At the r²SCAN level, Ag8B3C (Pm-3m, no. 221) (remark: doubtful: the cell and its end members may not have kept one structure) shows an enthalpy of mixing ΔH_mix from the Fm-3m end members Ag2B and Ag2C of -3.937 meV/atom.